Simulation summary

MgCdZn₂S₄ (P4̄2m), biaxial ε_∥ = +1%, (001) plane by PBEsol => V/N 21.5 Å³/atom
open-framework Si (Si24) (Cmcm), +1.6% uniaxial strain along [010], other dimensions held by r2SCAN => strain energy E_s 3.505 meV atom⁻¹, uniaxial tensile stress (negative in compression) 3.195 GPa
cubic SrFeO₃, +4.5% uniaxial deformation along [001], cell otherwise fixed by TM => density of electronic states g(E) within roughly 0.2 eV on either side of the Fermi level 0.228 states/eV per atom, spin polarization near the Fermi level -23.92 %, highest spin moment of any atom 2.947 μ_B, strain energy E_s 18.11 meV atom⁻¹, uniaxial tensile stress (negative in compression) 10.84 GPa; vs measured: unstrained SrFeO3 (cubic perovskite, Pm-3m): ordered moment = 2.7 μB (for Fe, spiral order, near-stoichiometric oxygen)
ScTaO₄ (I4̄m2), -2.25% uniaxial strain parallel to [001] by LDA => lowest zone-centre optic mode frequency (negative when imaginary) 110.7 1/cm
ordered Cd₀.₂Zn₀.₈Te (P3m1) by r2SCAN+rVV10 => formation energy from the elements -0.51 eV atom⁻¹
Zr₃NiO (Cmcm) by r2SCAN => formation energy from the elements -1.41 eV atom⁻¹
SrGaPO (P3m1) by PBEsol+D3 => calculated lowest direct bandgap 2.097 eV
SrCa3N4H2 (P1) by PBEsol => formation energy from the elements -0.69 eV atom⁻¹